Calculated properties

We ran r²SCAN on Ge$_{2}$Li$_{4}$O$_{3}$S$_{3}$ (space group P1) and found that its mean atomic volume is 14.5 Å^3/atom.
We ran EAM (force field) on AlCoTi (space group Cmcm) (remark: doubtful: it relaxed to a cell whose proportions differ from the given one's by over 8%) and found that its mean atomic volume is 15.1 Å^3/atom.
We ran PBEsol on MgHgSi2P4 (space group I-4) and found that its mean atomic volume is 20.8 Å^3/atom.
When AgInSeTe (space group R3m) is calculated with r²SCAN, the mean atomic volume is 31.3 Å^3/atom.